the aqueous SiH2(GeH3)-GeH3 + HF reaction (Si–Ge cleavage, SiGe cluster model) (with 6 extra explicit water molecules and 1 M etchant, via an associative route) was studied in ωB97M-V/C-PCM//B3LYP-D4 (remark: this method missed its lab check; rough, as its top isn't a saddle; ωB97M-V's barriers for Ge and SiGe are far above those from measured etch rates), where its Gibbs energy barrier at 25 °C (largest rise from the reactants or any minimum reached first) equals 103.1 kJ/mol and its log10 of the Eyring rate per bond in s⁻¹ (25 °C, 1 mol/L of etchant) equals -5.3.